Crystal, System, Theory, Remark, C_Q(¹¹⁵In) [MHz]
amorphous InGaZnO4, "In atom (bonded to 6 O; 2.78 Å from the defect) at interstitial H (charge -1; as a hydroxyl; nearest metals Ga at 2.7 Å, In at 2.8 Å, In at 2.8 Å, Zn at 2.9 Å and In at 2.9 Å)", HSE06 on r²SCAN geometries, "such values missed their lab check, which had only other elements; a learned potential made the glass; it may ionize in a larger cell; metals trap two of the electrons, and in HSE06 such forms are almost never as stable as charge +1", 146